First-principles data

formula; case; theory; remark; ground-state IAO charge of N [e]
Si3N4 on the polar faces of Al0.25Ga0.75N; "N atom (bonded to 1 Si at 1.75 Å and 3 Ga at 1.93 to 2.02 Å; 0.8 Å into the Al0.25Ga0.75N from the interface at the N face (000-1) of Al0.25Ga0.75N) in a stack"; HSE06; one small model of the interface; -0.90